{"formula": "TlYO2", "sg": "R-3m, No. 166", "xc": "HSE06 hybrid DFT", "calculated energy band gap [eV]": 2.28}
{"formula": "post-perovskite MgSiO3", "xc": "HSE06 hybrid DFT", "calculated energy band gap [eV]": 7.03, "experiment": "MgSiO3 (enstatite, Pbca): band gap = 8.8 eV (300 K, normal-incidence specular reflectance)"}
{"formula": "In2Ga13SbO24", "sg": "P1, No. 1", "xc": "r²SCANh", "calculated energy band gap [eV]": 2.16}
{"formula": "SrLaScSiO6", "sg": "R3, No. 146", "xc": "HSE06 hybrid DFT", "calculated energy band gap [eV]": 5.85}